Simulation summary

Calculations on Si2H6 adsorbed on Si(111)-(1×1)-Cl with monolayer Cl termination of the top Si atoms (non-dissociative adsorption, θ = 0.87 nm⁻²) with r2SCAN+rVV10 (remark: at best metastable, as a reacted form is lower in r2SCAN+rVV10) yield a vacuum-level change caused by the adsorbate of 0.03 eV.